compound	space group	case	theory	γ_surf [J/m²]
CsGaSe₂	C2/m, #12	(101̄) facet	r²SCAN+rVV10	0.25